Ba5Se3STe [#44] by DFT (PBEsol) → formation energy from the elements -2.0 eV/atom
HfTa4Si3 [I4/mcm], (100) surface, 10.0 Å film by r2SCAN meta-GGA → calculated VBM–CBM gap 0.0 eV
Mn6Co5Ni [#71], neutral Mn vacancy (next to 6 Co and 2 Ni), 24-atom cell, from the pure elements by r2SCAN meta-GGA → formation energy 3.2 eV
B4As3P [#215] by LAK → calculated VBM–CBM gap 1.7 eV
PbSnPo2(11-20) surface [#166], 4.6 Å film by HSE06 hybrid DFT → valence band maximum below the vacuum level 4.6 eV
rock-salt ScN, Pb-on-Sc substitution, 1 in 16 by r2SCAN meta-GGA → ΔE_sub 7.7 eV
HfMoSi4(101) surface [#123], 12.0 Å film by r2SCAN meta-GGA → work function 4.8 eV
Ca3Au2Zn2Sb4 [#164], Mg-on-Ca substitution (12-fold site), 1 in 9 by DFT (PBEsol) → ΔE_sub 2.1 eV
Sn3PtS8 [#166], 2D sheet, 1 layer by r2SCAN+D3(BJ) → electron affinity (EA) 5.0 eV
U2Ir2In(100) surface [#127], 11.4 Å film by rVV10 → surface energy γ 1.8 J m⁻²
Zn2SnGeAs4 [#82] by r2SCAN meta-GGA → formation energy from the elements -0.2 eV/atom
WRh6Sn [P4/mmm], Mo substituting for W, 1 in 4 by DFT (PBEsol) → density of states N(E) averaged over approximately E_F ± 0.4 eV 0.692 states/eV per atom
Cs3RbK2Sb2 [#156], Ba-on-K substitution (site 1 of 2), 1 in 8 by HSE06 hybrid DFT (remark: doubtful) → net spin magnetic moment per cell 1 μ_B
HfPt2S3Se3 [#156], P-on-S substitution (site 1 of 3), 1 in 12 by r2SCAN+D3(BJ) → lattice parameter a 3.652 Å, cell length c 16.10 Å, average of the 3 shortest interatomic distances from the doping site 2.385 Å, atomic volume change ΔΩ/Ω_0 -1.515 %
MgHfNiCu [F-43m] by r2SCAN meta-GGA → lattice parameter a 6.227 Å, calculated density 8.941 g/cc, mean distance to the closest neighbouring atom 2.696 Å, minimum distance between any two atoms 2.696 Å
LaRh2Zn5 [#71] by r2SCAN meta-GGA → mean atomic volume 17 Å³ per atom
Sn3SiS4Te4 [#1] by HSE06+D3(BJ) → strong optical absorption onset E_onset at 10 μm⁻¹ 2.366 eV, spectral reflectance at 589 nm 27.18 %, real refractive index (589 nm) 3.174, imaginary part of the refractive index at 589 nm 0.110, real refractive index (193 nm) 2.106, imaginary part of the refractive index at 193 nm 1.814
Mg3Ir2CuIn3 [P-62m], Ca substituting for Mg, 1 in 9 by DFT-LDA (remark: doubtful: it includes the strain energy of another functional's geometry) → ΔE_sub -0.2 eV
BaTiAs2O8 [#147] by r2SCAN meta-GGA → strong optical absorption onset E_onset at 10 μm⁻¹ 3.802 eV, spectral reflectance at 589 nm 11.54 %, real refractive index (589 nm) 2.029, imaginary part of the refractive index at 589 nm 0.000, real refractive index (193 nm) 2.178, imaginary part of the refractive index at 193 nm 0.771
Ga2NP, (110) slab, about 9 Å thick (on the ordered crystal's own axes), with As for the outermost P by sX-LDA → valence band maximum below the vacuum level 5.8 eV
MnCr2Se4 [#2], neutral Mn vacancy, 28-atom cell by DFT (PBEsol) (remark: doubtful: the moment doesn't fit the electron count, so bands are partly filled on this k-mesh) → net spin magnetic moment per cell 3.349 μ_B, largest single-site spin moment (m_max) 3.876 μ_B
ε-FeSi-type NiSi, As-on-Ni substitution, 1 in 16 by DFT (PBEsol) → density of states N(E) averaged over approximately E_F ± 0.4 eV 0.336 states/eV per atom
Cd2ZnS2Se [#8], neutral S vacancy (next to 4 Cd), 24-atom cell by HSE06 hybrid DFT → calculated largest eigenvalue gap in the neighborhood of the Fermi level 1.978 eV, calculated highest occupied to lowest unoccupied eigenvalue gap 1.978 eV
RuRh3, (100) slab, about 8 Å thick, with Fe for the outermost Ru by AM05 → density of states N(E) averaged over approximately E_F ± 0.2 eV 1.368 states/eV per atom, near-E_F spin polarization -1.98 %, largest single-site spin moment (m_max) 3.139 μ_B
YScAgCu, (110) slab, about 10 Å thick, with Lu for the outermost Y by HSE06 hybrid DFT → calculated VBM–CBM gap 0.0 eV
Ni8SnAs2 [P-1], (100) surface, 8.2 Å film by MS-PBEl → calculated VBM–CBM gap 0.0 eV
Cu2HgSiSe2Te2 [Fmm2], (110) surface, 8.9 Å film by DFT-LDA (remark: doubtful: it includes the strain energy of another functional's geometry) → surface energy γ 0.7 J m⁻²
TiCo2NiSi2 [Pmn21], (100) surface, 3.6 Å film by HISS → electron affinity (EA) 3.7 eV
In2PSb [P1], neutral Sb vacancy (site 1 of 2), 36-atom cell by HSE06 hybrid DFT → calculated largest eigenvalue gap in the neighborhood of the Fermi level 0.603 eV
NiB4 [R-3m], Ga substituting for B (7-fold site), 1 in 52 by HSE06 hybrid DFT → ΔE_sub 1.5 eV
Mg2RuH4 [#63], Sr-on-Mg substitution, 1 in 16 by PET-MAD-S 1.6 (machine-learned potential) → ΔE_sub 0.2 eV
NpAsTe(100) surface [#129], 8.1 Å film by r2SCAN meta-GGA (remark: doubtful: the cell isn't fully relaxed) → magnetization M 1.3 μB per atom